Computed values

PBE run on ZrHfGe2O8 (space group I-4), neutral Ge vacancy (site 2 of 2), relative to the pure elements, supercell of 24 atoms (remark: doubtful: it includes the strain energy of another functional's geometry) finished: E_form = 10.13 eV
PBE run on Rb2S, (111) thin film, thickness ~9 Å, K replacing the outermost Rb atoms finished: conduction band minimum below the vacuum level = 1.42 eV
r²SCAN run on CdGdCsTe3 (space group Cmcm), neutral Te self-interstitial, 36-atom host supercell (remark: doubtful) finished: total spin magnetic moment of the cell = 42 μ_B
PET-MAD-S 1.6 (machine-learned potential) run on Al2W3HfC2 (space group P3m1), neutral antisite W on the Hf sublattice, relative to the pure elements, supercell of 32 atoms finished: E_form = 1.55 eV
PBEsol run on (100)-oriented Hg3Cd2Se2Te3 surface (space group Imm2), slab thickness = 6.8 Å finished: VBM depth below vacuum = 5.01 eV
HSEsol run on Ga2TeSe, neutral antisite Ga on the Se sublattice in a sheet, 36-atom host supercell (remark: doubtful) finished: VBM depth below vacuum = 5.19 eV
PBE run on (0001)-oriented hcp Ni surface, slab thickness = 4.0 Å finished: net magnetization = 0.66 μB per atom
MACE-MPA-0 (machine-learned potential) run on BiNbLi2O6 (space group R3) finished: K_0 = 75 GPa
r2SCAN+D3(BJ) run on Sn2S3Te (space group P3m1), neutral Sn vacancy (next to 6 S), 24-atom cell (remark: doubtful: the cell, or its vacuum, may be too small for this result) finished: average outward movement of the atoms coordinating the defect site = 0.005 Å, maximum host-atom displacement Δr_max = 1.746 Å
SevenNet-0 (machine-learned potential) run on VTi3O8 (space group Cm) finished: K_0 = 165 GPa
PBE run on MoCrCN (space group P3m1), Sb-for-Mo substitution, substitution level 1/9 (remark: doubtful) finished: lattice constant a = 2.839 Å, unit cell dimension c = 5.477 Å, average distance from the dopant site to its 6 nearest neighbors = 2.332 Å, ΔV_atom/V_atom = 2.655 %
LAK run on zinc-blende AlAs, Mg-for-Al substitution, substitution level 1/16 (remark: doubtful: it includes the strain energy of another functional's geometry) finished: ΔE_sub = 1.05 eV
PBEsol run on ZrHfO4 (space group P-4m2), neutral Hf vacancy, 24-atom host supercell finished: total spin magnetic moment of the cell = 4 μ_B, largest atomic spin magnetic moment = 0.756 μ_B
PBEsol run on (100)-oriented Bi2O2Se surface (space group I4/mmm), slab thickness = 5.8 Å finished: vacuum work function = 4.28 eV
PBE run on Ni5Zr (space group F-43m), Co-for-Ni substitution (16-fold site), substitution level 1/20 (remark: doubtful) finished: electronic density of states near the Fermi level (within about 0.4 eV) = 1.043 states/eV per atom, spin polarisation near the Fermi level = -22.49 %, total spin magnetic moment of the cell = 3.426 μ_B
PBEsol+D3 run on (111)-oriented antifluorite Li2Se surface, slab thickness = 10.3 Å finished: surface energy per unit area = 0.59 J/m2
optB88-vdW run on In6PAs5 (space group P3m1), Se-for-As substitution (site 2 of 5), substitution level 1/20 (remark: doubtful: it includes the strain energy of another functional's geometry) finished: ΔE_sub = -0.46 eV
HSE06 run on Al2PSb (space group R3m), (11-20) surface, 8.2 Å film finished: computed bandgap = 1.49 eV
PET-OMat-S (machine-learned potential) run on (110)-oriented Al2CuRh surface (space group P4/mmm), slab thickness = 8.4 Å finished: surface energy per unit area = 1.31 J/m2
PW91 run on (001)-oriented B1 InN surface, slab thickness = 11.6 Å finished: surface energy per unit area = 0.82 J/m2
HSEsol run on Al4GeO8 (space group C2/m) finished: computed max. energy gap near E_F = 5.765 eV, computed E_gap (HOMO-LUMO) = 5.765 eV
r²SCAN run on Al2Ta3Zr3C4 (space group P-3m1) finished: electronic density of states near the Fermi level (within about 0.4 eV) = 0.293 states/eV per atom
PBEsol run on SnO2 (space group P3221), (0001) surface, 10.4 Å film finished: conduction band minimum below the vacuum level = 5.59 eV; vs observed: SnO2 (P42/mnm): electron affinity = 4.8 eV
PBEsol run on Pb2SnSe3 (space group P-3m1), (11-20) surface, 8.5 Å film finished: VBM depth below vacuum = 4.47 eV